DFT results

PBEsol gives polar o-Hf₀.₅Zr₀.₅O₂ co-doped on the cation sublattice with Al (3.12%) and P (3.12%) (stress-free, one quasi-random Hf15Zr15AlPO64 cell) (remark: not checked against measurements) a calculated band gap (counting any defect levels) of 3.8 eV.
HSE06 on r2SCAN+rVV10 geometries gives HfO₂ in the monoclinic P21/c phase, Al substituting on 3.12% of cation sites and H on 1.56% of anion sites (stress-free, one quasi-random Hf31AlO63H cell) (remark: not checked against measurements) a calculated band gap (counting any defect levels) of 5.6 eV.
HSE06 predicts that polar o-Hf₀.₅Zr₀.₅O₂ co-doped on the cation sublattice with Ca (6.25%) and Ta (12.5%) (stress-free, one quasi-random Hf13Zr13Ta4Ca2O64 cell) (remark: not checked against measurements) has a calculated band gap (counting any defect levels) of 5.2 eV.
HSE06 on r2SCAN+rVV10 geometries predicts that ZrO₂ with the monoclinic P21/c structure, Al acceptors on 12.5% of the cation sublattice, O-site vacancies (3.12%) providing charge compensation (clamped to the polar phase's (001) plane at +2% biaxial strain, in its own lowest orientation, one quasi-random Zr28Al4O62 cell) (remark: not checked against measurements) has a calculated band gap (counting any defect levels) of 5.2 eV.
HSE06 on r2SCAN+rVV10 geometries predicts that α-PbO2-type TiO2 with 1 Ga for Ti and 1 Cl for O in 16 formula units (lowest arrangement found, stress-free, space group P1) (remark: not checked against measurements; the α-PbO2-type cell's phonons weren't tested) has a calculated band gap of 4.1 eV.
r2SCAN+rVV10 predicts that zincblende Al₀.₇₅Sc₀.₂₅N containing substitutional Ca (2.08 at.%, cation basis) and O (2.08 at.%, anion basis) (stress-free, one quasi-random Al35Sc12CaN47O cell) (remark: the same calculation in HSE06 missed its lab check) has a calculated band gap (counting any defect levels) of 2.9 eV.
HSE06 on r2SCAN+rVV10 geometries predicts that wurtzite GaN with Zn on 16.7% of the cation sites and Ti on 16.7% of the cation sites ((0001) film at +2% biaxial strain, one quasi-random Ga32Zn8Ti8N48 cell, lowest unconstrained path found for polarization reversal in 48 formula units) has a calculated band gap (at the transition state) of 2.2 eV.
HSE06 on r2SCAN+rVV10 geometries predicts that the AbbA BcA-stacked SnSSe/GaSe heterobilayer with SnSSe on top (S-Sn-Se from the bottom) (sites lettered from the bottom, anions in capitals, strained to a common lattice) (remark: not checked against measurements) has a calculated band gap of 1.1 eV.